DFT results

[DFT (PBEsol)] HfZrCN in P4/mmm: bulk modulus = 261 GPa
[r2SCAN meta-GGA] rocksalt magnesium telluride: bulk modulus = 51 GPa
[r²SCAN+D3(BJ)] In2TeSe in P6_3mc, hexagonal: bulk modulus = 24 GPa
[PET-OMat-S (machine-learned potential)] ZrVC2 in C2/m, monoclinic: bulk modulus = 235 GPa
[rigid-ion Morse (force field)] Ti2SiGeO8 in Imm2, orthorhombic: bulk modulus = 253 GPa
[PET-OMat-S (machine-learned potential)] TaSiC2 in P3m1, trigonal: bulk modulus = 191 GPa
[PET-OMAD-S (machine-learned potential)] CaCd2AsBi in P3m1, trigonal: bulk modulus = 42 GPa
[DFT (PBEsol)] LiAuGa2 in Fm-3m, cubic, lattice parameters set to LiIrGa2 values: bulk modulus = 160 GPa